First-principles data

According to r2SCAN-D4//ωB97X-D3(BJ), the Cu(NH₂)⁺ + F + 2e⁻ channel in electron ionization of gaseous CuF(NH₂) (remark: not checked against measurements; the double hybrid and the other functionals disagree) has a thermochemical threshold at 0 K of 12.63 eV. According to B2GP-PLYP-D3(BJ)//ωB97X-D3(BJ), the gas-phase dissociative ionization e⁻ + BHEt → BH⁺ + C2H5 + 2 e⁻ (remark: not checked against measurements) has a thermochemical threshold at 0 K of 13.01 eV. According to CCSD(T)//ωB97X-D3(BJ), the gas-phase dissociative electron attachment e⁻ + AlMe(OH) → AlMe + OH⁻ (remark: not checked against measurements) has a thermochemical threshold at 0 K of 2.17 eV. According to PBE0-D3(BJ)//ωB97X-D3(BJ), the gas-phase dissociative electron attachment e⁻ + SiCl3(StBu) → SiCl2(StBu) + Cl⁻ (remark: not checked against measurements) has a thermochemical threshold at 0 K of 0.96 eV. At the B2GP-PLYP-D3(BJ)//ωB97X-D3(BJ) level, the gas-phase dissociative electron attachment e⁻ + AsCl2(NEt2) → AsCl(NEt2) + Cl⁻ (remark: not checked against measurements) shows a thermochemical threshold at 0 K of -0.24 eV. According to PBE0-D3(BJ)//ωB97X-D3(BJ), the gas-phase dissociative ionization e⁻ + IrCp(CO)(NMe3) → IrCp(CO)⁺ + NMe3 + 2 e⁻ (remark: not checked against measurements) has a thermochemical threshold at 0 K of 8.60 eV. At the PBE0-D3(BJ)//ωB97X-D3(BJ) level, the gas-phase dissociative electron attachment e⁻ + TaCl4(NEtMe) → TaCl3(NEtMe) + Cl⁻ (remark: not checked against measurements) shows a thermochemical threshold at 0 K of 0.24 eV. At the r2SCAN-D4//ωB97X-D3(BJ) level, the gas-phase dissociative ionization e⁻ + allyl → C2H3⁺ + CH2 + 2 e⁻ (parent molecule: allyl radical) (remark: not checked against measurements) shows a thermochemical threshold at 0 K of 13.90 eV. At the PBE0-D3(BJ)//ωB97X-D3(BJ) level, the process AgS(g) + e⁻ → Ag⁺(g) + S(g) + 2e⁻ (remark: not checked against measurements) shows a thermochemical threshold at 0 K of 9.93 eV. According to PBE0-D3(BJ)//ωB97X-D3(BJ), the gas-phase dissociative electron attachment e⁻ + Ga(O)Me → GaO + CH3⁻ (remark: not checked against measurements) has a thermochemical threshold at 0 K of 2.90 eV. At the CCSD(T)//ωB97X-D3(BJ) level, the gas-phase dissociative ionization e⁻ + Rh(PMe3) → Rh⁺ + PMe3 + 2 e⁻ (remark: not checked against measurements; a large triples correction; an atom's spin-orbit lowering may be too small) shows a thermochemical threshold at 0 K of 9.70 eV. According to PBE0-D3(BJ)//ωB97X-D3(BJ), the gas-phase dissociative ionization e⁻ + SiCl2(OtBu) → SiCl2⁺ + OtBu + 2 e⁻ (remark: not checked against measurements) has a thermochemical threshold at 0 K of 12.59 eV. At the CCSD(T)//ωB97X-D3(BJ) level, the gas-phase ion-pair formation e⁻ + GaCl2(NSi2H6) → GaCl2⁻ + NSi2H6⁺ (rearranged) + e⁻ (remark: not checked against measurements) shows a thermochemical threshold at 0 K of 6.76 eV. At the PBE0-D3(BJ)//ωB97X-D3(BJ) level, the gas-phase dissociative electron attachment e⁻ + EtCp → C7H8 (SMILES CCC1=CC=C[C]1) + H⁻ (parent molecule: ethylcyclopentadienyl radical) (remark: not checked against measurements) shows a thermochemical threshold at 0 K of 4.17 eV. According to B2GP-PLYP-D3(BJ)//ωB97X-D3(BJ), the gas-phase dissociative electron attachment e⁻ + AlH2I → AlHI⁻ + H (remark: not checked against measurements) has a thermochemical threshold at 0 K of 1.64 eV. At the ωB97M-V//ωB97X-D3(BJ) level, gas-phase negative ion formation via e⁻ + ClOF → ClF + O⁻ (remark: not checked against measurements) shows a thermochemical threshold at 0 K of 0.20 eV.